Simulation summary

Sr2ThSi4O12 (P4/nbm), (100) facet, another cut by r²SCAN (remark: may be polar) -> surface energy 2.4 J/m^2